Cu2AgZn (space group No. 59)
functional: DFT (r2SCAN)
ε″ (interband, 3 eV): 4.9
ε″ (interband, 5 eV): 4.2